Computed values

compound & symmetry & case & functional & electronic density of states near the Fermi level (within about 0.2 eV) [states/eV per atom] & energy relative to the unstrained structure [meV atom⁻¹] & average in-plane normal stress (+ tensile, − compressive) [GPa] \\
\hline
W2Ti2Si3Ge & Pmm2 & +2% biaxial strain in the (010) plane, other dimensions held & PBEsol & 0.443 & 12.87 & 6.851 \\